Calculated properties

Ir(111)-(2×2) with 0.25 ML of O in fcc sites, C atom (bonded to H and 2 C, and to Ir of the surface) of intact adsorbed hexafluoroacetylacetone (enol), surface coverage 0.98 nm⁻² | PBEsol ΔSCF on r2SCAN+rVV10 geometries (remark: its lab check passed, but had no case like this; a bond of the surface opens) | core-level C 1s binding energy (from the Fermi level, calibrated to one measured line): 284.14 eV
(101) face of alpha-cristobalite SiO₂ carrying 4.9 hydroxyls per square nanometre as single silanols, C atom (in C7H13HfN2; bonded to H, 2 C and Hf; one of 5 alike) of the adsorbed product of the step O-Hf(C5H5)(NMe2)2* + NH3 → O-Hf(C5H5)(NH2)(NMe2)* + HNMe2 (earlier: HfCp(NMe2)3 binds at O-H and loses NMe2 as HNMe2), surface coverage 0.61 nm⁻² | r2SCAN ΔSCF on r2SCAN+rVV10 geometries (remark: its lab check passed, but had no case like this; the product may have lower forms) | core-level C 1s binding energy (from the vacuum level of the adsorbate-free surface, calibrated to one measured line): 290.53 eV
clean Mo(110) surface, C atom (in C2H6In; bonded to 3 H and In, and to Mo of the surface) of the adsorbed product of the step InMe3 → InMe2* + Me*, surface coverage 0.89 nm⁻² | r2SCAN ΔSCF on r2SCAN+rVV10 geometries (remark: its lab check passed, but had no case like this; the product may have lower forms) | core-level C 1s binding energy (from the Fermi level, calibrated to one measured line): 283.28 eV
gaseous triisopropoxooxovanadium (VO(OiPr)3), C atom (bonded to H, O and 2 C; one of 3 alike), isolated molecule | RPBE ΔSCF on r2SCAN+rVV10 geometries (remark: its lab check passed, but lacked some of these elements) | core-level C 1s binding energy (from the vacuum level, calibrated to one measured line): 291.82 eV | core-level C 1s binding-energy shift (relative to C bonded to 4 H in gaseous CH4): 0.98 eV
Ru(0001)-(1×1)-H with H in all fcc hollows, C atom (in C6H19N2Si, which has no bond to the surface; bonded to 3 H and Si; C-Si 1.84 Å) of reacted SiMe2(NMe2)2 (turned into C6H19N2Si (with H from the slab, with no bond to the surface)), surface coverage 0.99 nm⁻² | RPBE ΔSCF on r2SCAN+rVV10 geometries (remark: its lab check passed, but had no case like this; other products may be lower; the hole is probably overscreened in this small cell; a charge-transfer final state, so the main line may lie higher) | core-level C 1s binding energy (from the Fermi level, calibrated to one measured line): 285.60 eV
bare RuAl(110), C atom (in CO; bonded to O, and to 2 Ru of the surface) of reacted tricarbonyl(2,3-dimethylbutadiene)ruthenium (split into C8H10O2Ru (on Al and Ru) and CO (on Ru)), coverage 1.00 per nm² | RPBE ΔSCF on r2SCAN+rVV10 geometries (remark: its lab check passed, but had no case like this; other products may be lower) | core-level C 1s binding energy (from the Fermi level, calibrated to one measured line): 285.37 eV
hydroxylated anatase TiO2(001), with 4.7 terminal OH per nm², C atom (in C9H21O3Ti; bonded to H, O and 2 C; one of 3 alike) of the adsorbed product of the step O-H* + Ti(OiPr)4 → O-Ti(OiPr)3* + iPrOH, coverage 0.78 per nm² | PBEsol ΔSCF on r2SCAN+rVV10 geometries (remark: its lab check passed, but had no case like this; the real surface's full reconstruction is left out; the product may have lower forms) | core-level C 1s binding energy (from the vacuum level of the adsorbate-free surface, calibrated to one measured line): 291.31 eV
clean Al(111) surface, C atom (bonded to 3 H and N; one of 8 alike) of intact adsorbed Hf(NMe2)4, surface coverage 0.91 nm⁻² | r2SCAN ΔSCF on r2SCAN+rVV10 geometries (remark: its lab check passed, but had no case like this; the hole is probably overscreened in this small cell) | core-level C 1s binding energy (from the Fermi level, calibrated to one measured line): 285.82 eV
β-Si₃N₄(0001) (6.0 NH₂/nm², 6.0 NH/nm²), C atom (in C7H13N2Zr; bonded to 3 H and N; one of 2 alike) of the adsorbed product of the step N-Zr(C5H5)(NMe2)2* + NH3 → N-Zr(C5H5)(NH2)(NMe2)* + HNMe2 (earlier: ZrCp(NMe2)3 binds at N-H and loses NMe2 as HNMe2), surface coverage 0.67 nm⁻² | r2SCAN ΔSCF on r2SCAN+rVV10 geometries (remark: its lab check passed, but had no case like this; the product may have lower forms) | core-level C 1s binding energy (from the vacuum level of the adsorbate-free surface, calibrated to one measured line): 289.72 eV
pristine (1̄11) facet of m-HfO₂, C atom (in C5H7O2; bonded to O and 2 C; one of 2 alike) of reacted acetylacetone (enol) (split into C5H7O2 (on Hf) and H (on O)), surface coverage 0.76 nm⁻² | r2SCAN ΔSCF on r2SCAN+rVV10 geometries (remark: its lab check passed, but had no case like this; other products may be lower; less sure, as electrons probably drifted into a level that the hole pulls down) | core-level C 1s binding energy (from the vacuum level of the adsorbate-free surface, calibrated to one measured line): 292.33 eV
pristine CoSi₂(111) terminated by a complete Si–Co–Si triple layer, C atom (in C3H5O; bonded to O and C, and to Co of the surface) of reacted EtCOOH (split into C3H5O (on Co and Si) and OH (on Si)), surface coverage 0.91 nm⁻² | PBEsol ΔSCF on r2SCAN+rVV10 geometries (remark: its lab check passed, but had no case like this; other products may be lower) | core-level C 1s binding energy (from the Fermi level, calibrated to one measured line): 285.19 eV
clean Cu(111) surface, C atom (bonded to 2 H, C and S) of intact adsorbed BuSH, surface coverage 1.14 nm⁻² | r2SCAN ΔSCF on r2SCAN+rVV10 geometries (remark: its lab check passed, but had no case like this) | core-level C 1s binding energy (from the Fermi level, calibrated to one measured line): 285.36 eV